Calculated properties

Compound & Symmetry & Functional & Result \\
\hline
Mg$_{3}$AgAu$_{2}$ & P4/mmm, tetragonal & r2SCAN & electric field gradient V$_{zz}$ at Au -1.99 ×10²¹ V/m²; η of the EFG at Au 0.00; magnitude of the Au quadrupole coupling constant 26.3 MHz; highest pure quadrupole resonance frequency of gold 13.1 MHz \\
TiPd6Pt & P4/mmm & r2SCAN & electric field gradient V$_{zz}$ at Pt -3.64 ×10²¹ V/m²; η of the EFG at Pt 0.00 \\
Y4PdPt2 & R-3m & r2SCAN & electric field gradient V$_{zz}$ at Pt 0.84 ×10²¹ V/m²; η of the EFG at Pt 0.00 \\
Zr$_{3}$RuIr$_{2}$Ga$_{3}$ & P$\bar{6}$2m, hexagonal & r2SCAN & electric field gradient V$_{zz}$ at Ir 36.8 ×10²¹ V/m²; η of the EFG at Ir 0.00; magnitude of the Ir quadrupole coupling constant 727 MHz; highest pure quadrupole resonance frequency of iridium 363 MHz \\
LaRhAuSi$_{2}$ & I$\bar{4}$m2, tetragonal & r2SCAN & electric field gradient V$_{zz}$ at La -0.56 ×10²¹ V/m²; magnitude of the La quadrupole coupling constant 2.78 MHz; highest pure quadrupole resonance frequency of lanthanum 0.596 MHz \\
Ba6PdAg & R-3 & r2SCAN & electric field gradient V$_{zz}$ at Ba -7.11 ×10²¹ V/m²; η of the EFG at Ba 0.32; magnitude of the Ba quadrupole coupling constant 40.6 MHz; highest pure quadrupole resonance frequency of barium 20.6 MHz; electric field gradient V$_{zz}$ at Pd 0.40 ×10²¹ V/m²; η of the EFG at Pd 0.00 \\
Ba8Sn2Bi & C2/m & r2SCAN & electric field gradient V$_{zz}$ at Sn 5.74 ×10²¹ V/m²; η of the EFG at Sn 0.14; electric field gradient V$_{zz}$ at Bi 20.1 ×10²¹ V/m²; η of the EFG at Bi 0.91; magnitude of the Bi quadrupole coupling constant 205 MHz; highest pure quadrupole resonance frequency of bismuth 31.7 MHz \\
YAuSi & P$\bar{6}$m2, hexagonal & r2SCAN & electric field gradient V$_{zz}$ at Au 26.6 ×10²¹ V/m²; η of the EFG at Au 0.00; magnitude of the Au quadrupole coupling constant 351 MHz; highest pure quadrupole resonance frequency of gold 176 MHz \\